| formula | case | theory | remark | result |
|---|---|---|---|---|
| Sn(OH)₃-NHSn(OH)₃ + HF₂⁻ reaction in water (Sn–N cleavage, cluster model of an oxidized Sn nitride surface) | 3 further explicit waters, etchant at 1 mol/L, a path on which the metal first binds the new group | LC-ωPBE-D3(BJ)/SMD//B3LYP-D4 | this method missed its lab check; the change with temperature is unreliable; the metal has fewer neighbors than in many solids, so may react far more easily than its film; the metal may hold too few waters; ωB97M-V's barriers on metals are below measured ones; forms with a further bridge, which can be much lower, were left out | log₁₀(k_TST/s⁻¹) per bond (80 °C, [etchant] = 1 M) 1.7 |
| Sn–N bond scission in Sn(OH)₃-NHSn(OH)₃ (oxidized Sn nitride surface cluster) by aqueous HF in the presence of H₃O⁺ | 3 further explicit waters, etchant at 1 mol/L, its parts already together, a path on which the metal first binds the new group | LC-ωPBE-D3(BJ)/SMD//B3LYP-D4 | this method missed its lab check; the change with temperature is unreliable; the metal has fewer neighbors than in many solids, so may react far more easily than its film; the metal may hold too few waters; ωB97M-V's barriers on metals are below measured ones; forms with a further bridge, which can be much lower, were left out | decadic logarithm of the Eyring–Polanyi rate per bond in s⁻¹ at 80 °C with the pre-formed etchant complex at 1 mol dm⁻³ 0.4 |
| wet-chemical Si-Ge bond oxidation in SiGe (Si(OH)₃-GeH₃ cluster) by aqueous H₂O₂ containing HCl | 3 further explicit waters, etchant at 1 mol/L, its parts already together, multistep oxidation | ωB97M-V/C-PCM//B3LYP-D4 | this method missed its lab check; the change with temperature is unreliable; ωB97M-V's barriers for Ge and SiGe are far above those from measured etch rates | decadic logarithm of the Eyring–Polanyi rate per bond in s⁻¹ at 80 °C with the pre-formed etchant complex at 1 mol dm⁻³ -1.7 |
| Si–O scission in Si(OH)₃-OH by HF(aq) | 4 further explicit waters, etchant at 1 mol/L, associative path | LC-ωPBE-D3(BJ)/SMD//B3LYP-D4 | this method missed its lab check; the change with temperature is unreliable | log₁₀(k_TST/s⁻¹) per bond (80 °C, [etchant] = 1 M) 1.8 |
| the aqueous cleavage of the V-O bond of VO(OH)2-OVO(OH)2 (a cluster model of V2O5) by HCl | 3 further explicit waters, etchant at 1 mol/L, its parts already together, a path on which the metal first binds the new group | LC-ωPBE-D3(BJ)/SMD//B3LYP-D4 | this method missed its lab check; the metal has fewer neighbors than in many solids, so may react far more easily than its film; the metal may hold too few waters; ωB97M-V's barriers on metals are below measured ones; forms with a further bridge, which can be much lower, were left out | decadic logarithm of the Eyring–Polanyi rate per bond in s⁻¹ at 25 °C with the pre-formed etchant complex at 1 mol dm⁻³ 4.0 |
| the aqueous cleavage of the Ti-O bond of Ti(OH)3-OTi(OH)3 (a cluster model of TiO2) by water (helped by NH3) | 3 further explicit waters, etchant at 1 mol/L, hydrolysis | ωB97M-V/C-PCM//B3LYP-D4 | this method missed its lab check; the change with temperature is unreliable; B3LYP-D4 and ωB97M-V disagree, so the saddle may be misplaced; the metal has fewer neighbors than in many solids, so may react far more easily than its film; the metal may hold too few waters; ωB97M-V's barriers on metals are below measured ones; forms with a further bridge, which can be much lower, were left out | log₁₀(k_TST/s⁻¹) per bond (80 °C, [etchant] = 1 M) 8.2 |
| Si-O scission by HF₂⁻(aq) in SiH(CH₃)₂-OSiH₃ (silylated oxide/low-k cluster model) | 3 further explicit waters, etchant at 1 mol/L, associative path | r2SCAN-D4/SMD//B3LYP-D4 | this method missed its lab check; the change with temperature is unreliable | log₁₀(k_TST/s⁻¹) per bond (80 °C, [etchant] = 1 M) -0.4 |
| silicon cluster Si(SiH₃)(OH)₂-H: Si-H cleavage by aqueous F⁻ with NH₄⁺ | 3 further explicit waters, etchant at 1 mol/L, its parts already together, associative path | PBE0-D3(BJ)/SMD//B3LYP-D4 | this method missed its lab check; the change with temperature is unreliable | decadic logarithm of the Eyring–Polanyi rate per bond in s⁻¹ at 80 °C with the pre-formed etchant complex at 1 mol dm⁻³ 3.1 |
| aqueous cleavage of the Si-N bond of Si(OPO(OH)2)(OH)2-NHSiH3 (a cluster model of nitride in phosphoric acid) by F⁻ with NH4⁺ | 3 further explicit waters, etchant at 1 mol/L, its parts already together, associative path | ωB97M-V/C-PCM//B3LYP-D4 | this method missed its lab check; the change with temperature is unreliable; a deeper minimum may come first, from which it would be higher; ωB97M-V's Si-N barriers are far below those from measured etch rates | decadic logarithm of the Eyring–Polanyi rate per bond in s⁻¹ at 80 °C with the pre-formed etchant complex at 1 mol dm⁻³ 5.8 |
| the aqueous cleavage of the Si-Ge bond of SiH(GeH3)(OH)-GeH3 (a cluster model of SiGe) by OH⁻ with N(CH3)4⁺ | 3 further explicit waters, etchant at 1 mol/L, its parts already together, associative path | r2SCAN-D4/SMD//B3LYP-D4 | this method missed its lab check; the change with temperature is unreliable; ωB97M-V's barriers for Ge and SiGe are far above those from measured etch rates | decadic logarithm of the Eyring–Polanyi rate per bond in s⁻¹ at 80 °C with the pre-formed etchant complex at 1 mol dm⁻³ 4.1 |
| H₂O₂-induced oxidation in water of the Ge–Si linkage in a GeHF₂–SiH₃ cluster representing SiGe | 3 further explicit waters, etchant at 1 mol/L, multistep oxidation | ωB97M-V/C-PCM//B3LYP-D4 | this method missed its lab check; the change with temperature is unreliable; ωB97M-V's barriers for Ge and SiGe are far above those from measured etch rates | log₁₀(k_TST/s⁻¹) per bond (80 °C, [etchant] = 1 M) -0.1 |
| Si-Si bond oxidation by H₂O₂ with F⁻ ions in aqueous solution, SiF₃-SiH₃ cluster model of silicon | 3 further explicit waters, etchant at 1 mol/L, its parts already together, multistep oxidation | DLPNO-CCSD(T)/CBS//B3LYP-D4 plus ωB97M-V/SMD solvation | this method missed its lab check; the change with temperature is unreliable | decadic logarithm of the Eyring–Polanyi rate per bond in s⁻¹ at 80 °C with the pre-formed etchant complex at 1 mol dm⁻³ 2.4 |
| the aqueous cleavage of the Si-H bond of SiH2(OH)-H by HF | 3 further explicit waters, etchant at 1 mol/L, associative path | ωB97M-V/C-PCM//B3LYP-D4 | this method missed its lab check; the change with temperature is unreliable | log₁₀(k_TST/s⁻¹) per bond (80 °C, [etchant] = 1 M) 1.6 |
| the aqueous cleavage of the Si-N bond of Si(CH3)2(NH2)-NHSiH3 (a cluster model of SiCN) by F⁻ with NH4⁺ | 3 further explicit waters, etchant at 1 mol/L, its parts already together, associative path | LC-ωPBE-D3(BJ)/SMD//B3LYP-D4 | this method missed its lab check; the change with temperature is unreliable; ωB97M-V's Si-N barriers are far below those from measured etch rates | decadic logarithm of the Eyring–Polanyi rate per bond in s⁻¹ at 80 °C with the pre-formed etchant complex at 1 mol dm⁻³ 1.2 |
| the aqueous oxidation of the Si-H bond of Si-H on the dimer of a nine-atom cage cut from Si(100) and capped with H (a cluster model of silicon) by H2O2 with HCl | 3 further explicit waters, etchant at 1 mol/L, its parts already together, one-step oxidation | ωB97M-V/C-PCM//B3LYP-D4 | this method missed its lab check; the change with temperature is unreliable; probably too high, as this functional overestimates saddles with a long O-O bond | decadic logarithm of the Eyring–Polanyi rate per bond in s⁻¹ at 80 °C with the pre-formed etchant complex at 1 mol dm⁻³ -8.3 |
| aqueous-phase attack of the OH⁻ ion that cleaves the Si–N bond of Si(NH₂)₃-NH₂ (a cluster representing silicon nitride) | 4 further explicit waters, etchant at 1 mol/L, associative path | DLPNO-CCSD(T)/CBS//B3LYP-D4 plus ωB97M-V/SMD solvation | this method missed its lab check; the change with temperature is unreliable; ωB97M-V's Si-N barriers are far below those from measured etch rates | log₁₀(k_TST/s⁻¹) per bond (80 °C, [etchant] = 1 M) 1.7 |
| the aqueous cleavage of the Si-N bond of Si(OH)3-NHSiH3 (a cluster model of silicon nitride) by water | 2 further explicit waters, in pure water, associative path | PBE0-D3(BJ)/SMD//B3LYP-D4 | this method missed its lab check; the change with temperature is unreliable; ωB97M-V's Si-N barriers are far below those from measured etch rates | log10 of the Eyring rate constant per bond (s⁻¹) in pure water at 80 °C -1.3; log10 of the Eyring rate constant per bond (s⁻¹) in pure water at 160 °C -0.5 |
| aqueous oxidation of the Si-Si bond of SiH2-SiH2 in the ring SiH2(SiH2)4 (a cluster model of amorphous silicon) by H2O2 | 3 further explicit waters, etchant at 1 mol/L, multistep oxidation | LC-ωPBE-D3(BJ)/SMD//B3LYP-D4 | this method missed its lab check; the change with temperature is unreliable | log₁₀(k_TST/s⁻¹) per bond (80 °C, [etchant] = 1 M) -11.4 |
| aqueous cleavage of the Sb-O bond of Sb(OH)2-OSb(OH)2 (a cluster model of the native oxide of a III-V compound of Sb) by acid hydrolysis with H3O⁺ | 3 further explicit waters, etchant at 1 mol/L, associative path | ωB97M-V/C-PCM//B3LYP-D4 | this method missed its lab check; the change with temperature is unreliable; probably too high, as the hydronium must stay beside the bond | log₁₀(k_TST/s⁻¹) per bond (80 °C, [etchant] = 1 M) 5.0; log₁₀(k_TST/s⁻¹) per bond (160 °C, [etchant] = 1 M) 4.7 |
| OH⁻-mediated Ga–As bond scission in the GaAs model cluster Ga(OH)₂(H₂O)-AsH₂ in water | no further explicit waters, etchant at 1 mol/L, hydrolysis | ωB97M-V/C-PCM//B3LYP-D4 | this method missed its lab check; the change with temperature is unreliable; the metal has fewer neighbors than in many solids, so may react far more easily than its film; the metal may hold too few waters; with so few waters the barrier may be far off; ωB97M-V's barriers on metals are below measured ones | log₁₀(k_TST/s⁻¹) per bond (80 °C, [etchant] = 1 M) -0.8 |
| Mo–O bond scission in MoO₂(OH)-OMoO₂OH, a molecular model of MoO₃, via acidic hydrolysis with H₃O⁺ in water | 1 further explicit water, etchant at 1 mol/L, hydrolysis | r2SCAN-D4/SMD//B3LYP-D4 | this method missed its lab check; the change with temperature is unreliable; rough, as its top isn't a saddle; the metal has fewer neighbors than in many solids, so may react far more easily than its film; the metal may hold too few waters; with so few waters the barrier may be far off; ωB97M-V's barriers on metals are below measured ones; forms with a further bridge, which can be much lower, were left out | log₁₀(k_TST/s⁻¹) per bond (80 °C, [etchant] = 1 M) 3.6; log₁₀(k_TST/s⁻¹) per bond (160 °C, [etchant] = 1 M) 3.7 |
| aqueous cleavage of the Ge-Ge bond of GeH(GeH₃)(OH)-GeH₃ (a cluster model of germanium) by F⁻ with NH₄⁺ | 3 further explicit waters, etchant at 1 mol/L, its parts already together, direct path with no adduct | PBE0-D3(BJ)/SMD//B3LYP-D4 | this method missed its lab check; the change with temperature is unreliable; ωB97M-V's barriers for Ge and SiGe are far above those from measured etch rates | decadic logarithm of the Eyring–Polanyi rate per bond in s⁻¹ at 80 °C with the pre-formed etchant complex at 1 mol dm⁻³ -7.7 |
| Si-Si bond oxidation in an aqueous medium with ClO⁻ as the oxidant (silicon represented by a SiH(SiH₃)F-SiH₃ cluster) | 3 further explicit waters, etchant at 1 mol/L, multistep oxidation | LC-ωPBE-D3(BJ)/SMD//B3LYP-D4 | this method missed its lab check; the change with temperature is unreliable; only the oxidant's O transfer was searched, and its Cl transfer may be much faster | log₁₀(k_TST/s⁻¹) per bond (80 °C, [etchant] = 1 M) 2.5 |
| the aqueous oxidation of the Si-Sb bond of SiF3-SbH2 (a cluster model of antimony-doped silicon) by peracetic acid | 3 further explicit waters, etchant at 1 mol/L, multistep oxidation | LC-ωPBE-D3(BJ)/SMD//B3LYP-D4 | this method missed its lab check; the change with temperature is unreliable | log₁₀(k_TST/s⁻¹) per bond (80 °C, [etchant] = 1 M) 2.2 |